SCAN gives Li4HF3 in Pm-3m (remark: doubtful: it includes the strain energy of another functional's geometry) a formation energy of -2.5 eV per atom.
optB86b-vdW predicts that MgThBr6 in No. 12 has a hole mass (harmonic mean over directions) of 1.538 m_e.
r2SCAN+SOC predicts that TaWGeSi3 in No. 99 ((100) in-plane biaxial strain of +1.6%, no out-of-plane cell relaxation) has a computed band gap of 0.0 eV.
PBEsol gives CoPdZn10 in No. 12 a lowest optical phonon at the zone centre (negative if imaginary) of 90.87 cm⁻¹.
r2SCAN gives MnRh2Al3 in No. 123 (remark: doubtful) a bulk modulus of 156 GPa.
r2SCAN gives hexagonal MgB2 (+3% [11-20] uniaxial strain, lateral dimensions fixed) a mean distance to the nearest neighbour of 2.013 Å, a shortest distance from Mg to its first shell of neighbours of 2.495 Å and a longest distance from Mg to its first shell of neighbours of 2.524 Å.
r2SCAN predicts that ordered InP0.75Sb0.25 in No. 160 has a density of 5.002 g/cm³, a mean distance to the nearest neighbour of 2.587 Å, a lattice constant a of 4.286 Å, a lattice constant c of 42.19 Å and a mean distance from the P site to its 4 nearest neighbours of 2.590 Å.
PBEsol gives ordered Hf2.5Zr0.5C in No. 12 a density of states within about 0.4 eV of the Fermi level of 0.793 states/eV per atom, a shear modulus (Hill average) of 42.65 GPa, a Young's modulus (Hill average) of 116.0 GPa, a highest zone-centre vibration of the computed cell of 608.8 cm⁻¹, an energy of mixing from Zr3C and Hf3C in the Immm structure of 5.026 meV/atom and a Poisson's ratio (Hill average) of 0.360.
HSE06 gives ordered Sn0.4Ge0.6S0.4Te0.6 in No. 8 (+0.5% axial strain in the [100] direction) a mean transverse strain of -0.096 %.
PBEsol gives ordered Cd0.125Zn0.875S0.75Se0.25 in No. 156 a volume of 21 Å³ per atom.
HSEsol gives FeGaGe in No. 216 a computed band gap of 0.0 eV.
r2SCAN predicts that VZn2Al in No. 123 (remark: without LO-TO splitting) has a highest zone-center phonon frequency of 348 cm⁻¹.